Calculated properties

rev-vdW-DF2//r2SCAN+rVV10 predicts that the reaction O-[C4H12NSi]* + MoOF4 → O-MoOF3* + [C4H12NSi]F at a full inhibitor layer of bis(dimethylamino)dimethylsilane (bound by SiMe2(NMe2)2 + H* → SiC4H12N* + C2H7N; 2.1 per nm²), less one molecule per cell, on a-SiO2 (4.1 OH/nm²) (1.45 nm² cell) (remark: not checked against measurements; an unconfirmed saddle; one patch of a glass that a learned potential made; the reference layer relaxed to a lower form; the slab has a lower form) has a ΔETS (vs. separated reactants) of 0.62 eV.